DFT results

With LAK with a full core hole on r2SCAN geometries, we obtain for an O atom (neighbours Ga at 1.86 Å (which has 4 O), Zn at 1.96 Å (4 O), In at 2.31 Å (6 O), In at 2.35 Å (5 O)) in a-InGaZnO₄ model prepared by cooling at 270 K/ps (defect-free quenched configuration #3, spectral broadening 1 eV, measured ZnO peak used as the energy calibration standard) (remark: not checked against measurements; a learned potential made the glass) a cross section at the 1st of 3 maxima in the O K-edge NEXAFS spectrum of 1.14 Mb, an absolute height of the 2nd of 3 peaks in the oxygen K-edge absorption spectrum of 0.44 Mb and a peak absorption cross section σ_peak at the oxygen K edge (3rd peak out of 3) of 0.34 Mb.